Calculated properties

At the r²SCAN level, a Ga atom (bonded to 4 O at 1.83 to 1.92 Å) (the higher in coupling of 2 such) in amorphous Ga-Zn oxide (Ga:Zn = 1:1) (defect-free, quenched sample 5) (remark: such values missed their lab check; a learned potential made the glass) shows a ⁷¹Ga quadrupolar coupling constant C_Q of 24.0 MHz and an electric-field-gradient (EFG) asymmetry η of 0.37. According to HSE06 on r²SCAN geometries, a Ga atom (bonded to 4 O at 1.78 to 1.93 Å) in amorphous In-Ga oxide (In:Ga = 1:2) (defect-free, quenched sample 6) (remark: such values missed their lab check; a learned potential made the glass) has a ⁷¹Ga quadrupolar coupling constant C_Q of 19.0 MHz. According to HSE06 on r²SCAN geometries, a Ga atom (bonded to 4 O; 2.52 Å from the defect) at an O vacancy holding one H (charge +1; as H on metal; the missing O was bonded to 2 Ga and 1 Zn; nearest metals Ga at 1.9 Å, Zn at 2.0 Å, Ga at 2.5 Å, Ga at 2.5 Å and Zn at 3.5 Å) in Ga-Zn-O in the amorphous phase (Ga:Zn at. ratio 2:1) (remark: such values missed their lab check; a learned potential made the glass; includes a lasting rearrangement of the glass) has a ⁷¹Ga quadrupolar coupling constant C_Q of 13.5 MHz. According to HSE06 on r²SCAN geometries, a Ga atom (bonded to 4 O at 1.83 to 1.90 Å) (the lower in coupling of 2 such) in amorphous Ga-Zn oxide (Ga:Zn = 5:1) (defect-free, quenched sample 3) (remark: such values missed their lab check; a learned potential made the glass) has a ⁷¹Ga quadrupolar coupling constant C_Q of 13.0 MHz. At the HSE06 on r²SCAN geometries level, a Ga atom (bonded to 4 O; 3.03 Å from the defect) at interstitial H (charge -1; as H on metal; nearest metals Ga at 1.5 Å, Ga at 3.0 Å, Ga at 3.0 Å, Ga at 3.2 Å and Ga at 3.3 Å) in amorphous In-Ga oxide (In:Ga = 1:5) (remark: such values missed their lab check; a learned potential made the glass; usually not the lowest form at this charge) shows a ⁷¹Ga quadrupolar coupling constant C_Q of -23.8 MHz. According to r²SCAN, a Ga atom (bonded to 4 O at 1.81 to 1.89 Å) (the 2nd highest in coupling of 3 such) in amorphous 2:3:1 indium-gallium-zinc oxide (defect-free, quenched sample 4) (remark: such values missed their lab check; a learned potential made the glass) has a ⁷¹Ga quadrupolar coupling constant C_Q of -18.4 MHz and an electric-field-gradient (EFG) asymmetry η of 0.75. According to r²SCAN, a Ga atom (bonded to 5 O; 2.72 Å from the defect) at interstitial H (charge +1; as a hydroxyl; nearest metals Ga at 2.4 Å, Ga at 2.4 Å, Ga at 2.7 Å, In at 3.1 Å and Ga at 3.1 Å) in amorphous In-Ga-Zn oxide (In:Ga:Zn = 1:4:1) (remark: such values missed their lab check; a learned potential made the glass) has a ⁷¹Ga quadrupolar coupling constant C_Q of -9.3 MHz and an electric-field-gradient (EFG) asymmetry η of 0.10. At the HSE06 on r²SCAN geometries level, a Ga atom (with a share of the trapped electrons; neighbours O at 1.89, 1.89 and 2.01 Å; nearest metal Ga at 2.53 Å; 1.37 Å from the defect) at an O vacancy (charge 0; the missing O was bonded to 3 Ga; nearest metals Ga at 1.4 Å, Ga at 1.5 Å, Ga at 2.3 Å, Ga at 3.3 Å and Ga at 3.3 Å) in glassy Ga2O3 (remark: such values missed their lab check; a learned potential made the glass; the sign means little, as η is near 1) shows a ⁷¹Ga quadrupolar coupling constant C_Q of -25.0 MHz and an electric-field-gradient (EFG) asymmetry η of 0.90.